Calculated properties

Fe2ZrSi2 in I4/mmm, (100) surface plane, film 7.6 angstroms in thickness | PBE (remark: doubtful: it includes the strain energy of another functional's geometry) | surface energy 2.62 J/m2
TiNbGeSi3 in C2, (100) surface, 8.4 Å film | SevenNet-l3i5 (machine-learned potential) | surface energy 1.70 J/m2
TiTa2Nb2N5 in C2/m, (100) surface, 6.9 Å film | PBEsol | surface energy 2.02 J/m2
TiAuAg2 in P4/mmm, (110) surface plane, film 7.1 angstroms in thickness | SevenNet-0 (machine-learned potential) | surface energy 0.81 J/m2
AgBiO2 in Pmc21, (110) surface plane, film 3.5 angstroms in thickness | PBE | surface energy 0.12 J/m2
Re3Ni in P63/mmc, (0001) surface plane, film 8.7 angstroms in thickness | PW91 (remark: doubtful: it includes the strain energy of another functional's geometry) | surface energy 2.77 J/m2
SiO2 in Cc, (010) surface plane, film 13.2 angstroms in thickness | PBE | surface energy 1.74 J/m2; vs expt.: SiO2 (amorphous): mean surface energy 0.26 J/m² (296 K, total surface energy, anhydrous, heat of solution)
potarite (PdHg) in P4/mmm, (110) surface plane, film 6.3 angstroms in thickness | PBE (remark: doubtful: it includes the strain energy of another functional's geometry) | surface energy 0.60 J/m2
Pb2SnSe3 in I4/mmm, (100) surface plane, film 6.4 angstroms in thickness | PBEsol | surface energy 0.53 J/m2
Nb2AsP in Imm2, (010) surface, 3.4 Å film | PBEsol | surface energy 2.12 J/m2
Pd in Fm-3m, (110) surface plane, film 21.9 angstroms in thickness | SevenNet-0 (machine-learned potential) | surface energy 1.39 J/m2; vs expt.: Pd (fcc, Fm-3m): mean surface energy 2.1 J/m²
TiPdSi2 in P21/m, (010) surface plane, film 5.3 angstroms in thickness | PET-OMat-S (machine-learned potential) | surface energy 1.27 J/m2
half-Heusler LuNiSb in F-43m, (110) surface plane, film 8.7 angstroms in thickness | PBE (remark: doubtful: it includes the strain energy of another functional's geometry) | surface energy 1.30 J/m2
Ga3AlIn2N6 in P31m, (10-10) surface plane, film 4.9 angstroms in thickness | PBEsol | surface energy 1.71 J/m2
Al5P2As3 in R3m, (11-20) surface plane, film 4.0 angstroms in thickness | CHGNet 0.3.0 (machine-learned potential) | surface energy 0.49 J/m2
AuAg in R-3m, (11-20) surface plane, film 4.4 angstroms in thickness | PBE | surface energy 0.88 J/m2